Computed values

(101)-oriented alpha-cristobalite SiO2 with 4.9 Q3 Si-OH surface sites per nm², band of the Hf-O stretch of OH bonded to Hf (mixed with the bend of OH bonded to Hf; the lower in wavenumber of 2 such; 2 modes per cell) at the reacting site before the step Hf-O-H* + HfCl4 → Hf-O-HfCl3* + HCl (earlier: HfCl4 binds at O-H and loses Cl as HCl, then H2O replaces the grafted group's Cl with OH, releasing HCl (three times)), supercell cross-section 1.6 nm² by PBEsol (remark: not checked against measurements) -> surface-normal component of the infrared intensity per cell 2.2 km/mol
(2×1)-reconstructed Si(100) surface with each dimer capped by one OH and one H and all OH on the same side of the row, band of the symmetric C-H stretch of CH3 bonded to Si (3 modes per cell) at the reacting site after the step O-H* + SiMe3(NMe2) → O-SiMe3* + HNMe2, supercell cross-section 1.2 nm² by r2SCAN+rVV10 (remark: not checked against measurements; the product may have lower forms) -> surface-normal component of the infrared intensity per cell 2.7 km/mol